First-principles data

r2SCAN gives TiNb3Ir4 (P4/mmm) a states at the Fermi level of 0.69 per eV per atom.

r2SCAN+rVV10 shifted to the HSE06 gap predicts that LaAgTe2 (Amm2) has a refractive index at long wavelengths of 3.17, an electronic permittivity of 10.0, a refractive index at 589 nm of 3.55, a birefringence at long wavelengths of 0.133, a birefringence at 589 nm of 0.216 and an onset of direct absorption at 1 per μm of 1.19 eV.

r2SCAN+rVV10 gives C5H7FO4 (P21/c) a mean Bader basin volume (C) of 6.6 Å³, a mean Bader basin volume (H) of 5.5 Å³, a mean Bader basin volume (O) of 14.8 Å³ and a mean Bader basin volume (F) of 13.8 Å³.

r2SCAN gives LaTi4N6 (Cmcm) an absorption of a small sphere in water (400 to 700 nm) of 6.1 μm²/μm³ and an absorption of a small sphere in water (700 to 1350 nm) of 7.1 μm²/μm³.